First-principles data

Within r2SCAN ΔSCF on HSE06 geometries, a Si atom (bonded to 1 O at 1.66 Å and 3 Si at 2.32 to 2.35 Å; 4.9 Å from the defect's centre; 1.1 Å into the Si from the interface) at interstitial H (charge -1; 0.3 Å into the Si from the interface) in a stack of SiO2-on-silicon system with (110) substrate orientation (remark: atoms' shifts narrowly missed their lab check; one small model of the interface; the frozen core made Si's shifts 12% too large in test molecules) is found to have a ΔEB(Si 2p) relative to the same atom in the defect-free system of -0.28 eV.
Within PBEsol ΔSCF on HSE06 geometries, a Si atom (bonded to 3 O at 1.62 to 1.63 Å and 1 Si at 2.35 Å; 1.3 Å from the defect's centre; 5.1 Å into the amorphous SiO2 from the interface) at an O vacancy (charge 0; 4.4 Å into the amorphous SiO2 from the interface) in a stack of SiO2-covered 4H-SiC(11-20) (remark: atoms' shifts narrowly missed their lab check; one small model of the interface; the frozen core made Si's shifts 12% too large in test molecules; includes this model's interface dipole) is found to have a Si 2p binding energy minus its average over interior sites of the 4H-SiC without the defect of 1.66 eV, a Si 2p binding energy shift due to initial-state effects, relative to the line averaged over the 4H-SiC interior before the defect is introduced of 0.41 eV and a Si 2p CLS, final-state part (ref. mean line inside defect-free 4H-SiC) of 1.25 eV.
N on O's site next to Si on Hf's site in HfSiO4 (I41/amd) (charge -1, atom: Si with 1 N at 1.71 Å, 4 O at 1.74 to 2.06 Å and 1 Si at 2.61 Å, part of the defect) was studied in r2SCAN ΔSCF (remark: such values missed their lab check; the frozen core may make Si's shifts 10 to 20% too large), where its Si 2p core-level shift relative to the perfect crystal equals 1.16 eV, its initial-state contribution to the Si 2p core-level shift relative to the perfect crystal equals 1.60 eV and its final-state relaxation contribution to the Si 2p BE shift from the perfect-lattice value equals -0.44 eV.
A Sc(Si) center in orthorhombic Si2N2O (Cmc2_1, #36) (charge -1, atom: Si with 1 O at 1.59 Å and 3 N at 1.73 Å, 3.2 Å from the defect) was studied in PBEsol ΔSCF on r2SCAN geometries (remark: such values missed their lab check; the frozen core may make Si's shifts 10 to 20% too large), where its Si 2p core-level shift relative to the perfect crystal equals -1.10 eV.
Within r2SCAN ΔSCF on HSE06 geometries, a Si atom (bonded to 3 O at 1.63 to 1.73 Å; 1.4 Å from the defect's centre; 0.9 Å into the amorphous SiO2 from the SiO2/HfO2 interface nearest the channel's upper face) at an O vacancy (charge 0; 1.0 Å into the amorphous SiO2 from the SiO2/HfO2 interface nearest the channel's upper face) in a stack of HfO2/SiO2 on Si(110) (remark: atoms' shifts narrowly missed their lab check; one small model of the interface; the frozen core made Si's shifts 12% too large in test molecules; includes this model's interface dipole) is found to have a Si 2p core-level shift relative to the mean binding energy inside defect-free Si of 2.40 eV.
Within PBEsol ΔSCF on HSE06 geometries, a Si atom (bonded to 2 O at 1.57 to 1.67 Å, 1 N at 1.80 Å and 1 Si at 2.37 Å; 1.5 Å from the defect's centre; 1.0 Å into the amorphous SiO2 from the interface at the N face (000-1) of GaN) at an O vacancy (charge 0; 1.3 Å into the amorphous SiO2 from the interface at the N face (000-1) of GaN) in a stack of SiO2 on polar GaN surfaces (remark: atoms' shifts narrowly missed their lab check; one small model of the interface; the frozen core made Si's shifts 12% too large in test molecules) is found to have a ΔEB(Si 2p) relative to the same atom in the defect-free system of -0.76 eV, a Si 2p chemical shift due to initial-state effects, relative to the same atom in the defect-free system of -0.35 eV and a core-hole screening contribution to the Si 2p shift with respect to the same atom in the absence of the defect of -0.41 eV.
Within HSE06 ΔSCF, a Si atom (bonded to 1 H at 1.59 Å and 3 Si at 2.33 to 2.35 Å; bonded to the added H; 7.0 Å into the Si from the interface) at interstitial H (charge +1; 7.8 Å into the Si from the interface) in a stack of Al2O3 on Si(001) (remark: atoms' shifts narrowly missed their lab check; one small model of the interface; the frozen core made Si's shifts 12% too large in test molecules) is found to have a ΔEB(Si 2p) relative to the same atom in the defect-free system of 1.13 eV.
Within r2SCAN ΔSCF on HSE06 geometries, a Si atom (bonded to 1 O at 1.65 Å, 1 Cl at 2.07 Å, 1 Si at 2.31 Å and 1 Ge at 2.32 Å; bonded to the added Cl; 0.8 Å into the Si0.5Ge0.5 from the Si0.5Ge0.5/SiO2 interface at the channel's upper face) at a Si dangling bond (backed by one Ge, one O and one Si) with added Cl (charge 0; 0.2 Å into the Si0.5Ge0.5 from the Si0.5Ge0.5/SiO2 interface at the channel's upper face) in a stack of HfO2/SiO2 on strained Si0.5Ge0.5(001) with the in-plane lattice constant of Si (remark: atoms' shifts narrowly missed their lab check; one small model of the interface; the alloy is an ordered stand-in; the frozen core made Si's shifts 12% too large in test molecules) is found to have a ΔEB(Si 2p) relative to the same atom in the defect-free system of 0.69 eV.